Calculated properties

| crystal | space group | system | theory | remark | result |
|---|---|---|---|---|---|
| first intermediate in the aqueous cleavage of the Si-Sn bond of SiH3-SnH3 (a cluster model of SiGeSn) by F⁻ | - | 3 further explicit waters, etchant at 1 mol/L, associative path; at this point: adduct | B3LYP-D4/C-PCM | - | r(Si–Sn_leaving) 3.044 Å; silicon–fluorine distance in the new bond 1.733 Å; angle between the newly formed bond and the leaving-group bond 180 deg |
| In substituting for one Ru atom at a depth of 2.1 Å in Ru(0001) | - | - | BEEF-vdW on rescaled rev-vdW-DF2 geometries | the same calculation in rev-vdW-DF2 missed its lab check on pure metals | formation energy of substitutional In at the Ru site relative to InH<sub>3</sub>(g) − 3/2 H<sub>2</sub>(g) and Ru(s) -0.93 eV; energy change on moving the impurity to this site from an equivalent site 4.2 Å below the surface 0.05 eV |
| gaseous PO(OH)2 | - | name: dihydroxooxophosphorus | ωB97M-V without VV10//ωB97X-D3(BJ) | not checked against measurements | isotropic static electronic polarizability 5.54 Å³ |
| Si2N2O | Cmc21 | vacancy of N next to a vacancy of Si, charge 0, spin 1/2, about C1 symmetry, nucleus: Si with 1 O at 1.62 Å and 3 N at 1.72 to 1.74 Å, 4.26 Å from the atom with the most spin | DD-PBE0 on HSE06 geometries | - | spin-up minus spin-down electron count in the atom's Voronoi cell 0.000 electrons |
| substitutional Ti on W sites at the (114)[1-10] symmetric tilt grain boundary of C11b-WSi<sub>2</sub> | - | solute at the W site with the most free volume, 1 atom per 0.82 nm² | r²SCAN | not checked against measurements | solute binding energy relative to a substitutional site in bulk WSi<sub>2</sub>, negative if bound -0.46 eV |
| isolated neutral Se–Se atom pair | - | vs. E<sub>cm</sub>, classical scattering on the repulsive part of V(r), lowest state found | scalar-relativistic MP2 | not checked against measurements | σ<sub>MT</sub>(E = 100 eV) 4.17 Å²; σ<sub>MT</sub>(E = 300 eV) 2.56 Å² |
| stack of MoSe2, MoSe2 and WSe2 (bottom to top) in AbA BaB CbC stacking | - | stacking listed bottom to top, anions in uppercase, layers strained to a common in-plane lattice constant | rev-vdW-DF2 | not checked against measurements | interlayer spacing between layers 1 and 2 from the bottom (nearest atomic planes) 3.164 Å; interlayer spacing between layers 2 and 3 from the bottom (nearest atomic planes) 3.167 Å |
| alpha-quartz silicon(IV) oxide | P3<sub>2</sub>21, trigonal | complex of Mg replacing Si and Sn replacing Si, net magnetization 1 μB (q = -1), 0 μB (q = -2), metastable geometry for q = -2 | HISS | this method missed its lab check | ε(2−/−) − E<sub>v</sub> 4.02 eV; E<sub>c</sub> − ε(2−/−) 4.95 eV |
| 4H-carborundum | - | B at an interstitial site, net magnetization 0 μB (q = +3), 1 μB (q = +2), metastable geometry for q = +3 | r2SCAN + one-dimensional multiphonon theory with HSE06 coupling | other routes probably dominate; the repulsion is overstated; such values missed their lab check badly, and real capture can be far faster | hole capture cross-section σ<sub>p</sub> at 300 K via direct multiphonon emission, defect charge q = +2 before capture 5.6e-23 cm² |
| wurtzite AlN co-doped with Mg (4.17% of cation sites) and Zr (4.17% of cation sites) | - | cell and ions relaxed to zero stress, single Al<sub>44</sub>Mg<sub>2</sub>Zr<sub>2</sub>N<sub>48</sub> SQS cell | LDA | the same calculation in r2SCAN+rVV10 missed its lab check | kt2 (electromechanical coupling) 10.5 % |
| C at O's lattice site in an m-HfO<sub>2</sub>(010) stack between TiN(001) electrodes, excess O 3.7 nm⁻² | - | 2.2 Å from the outermost atomic plane of the electrode at interface 1, coordinated by 2 Hf and 1 Ti, 9.4×10¹³ cm⁻² | HSE06 | one site in one model; only its sign was checked against measurements | electron barrier shift (positive for an increase in effective work function) 0.30 eV |
| a-InGaZnO (In:Ga:Zn = 5:1:3) | - | Zn atom (bonded to 5 O; 3.13 Å from the defect) at interstitial H (charge -1; as H on metal; nearest metals Zn at 1.7 Å, In at 1.9 Å, In at 2.9 Å, Zn at 3.1 Å and In at 3.5 Å) | LAK on r2SCAN geometries | such values missed their lab check; a learned potential made the glass; usually not the lowest form at this charge; includes a lasting rearrangement of the glass | C_Q (e²qQ/h) of ⁶⁷Zn 25.6 MHz |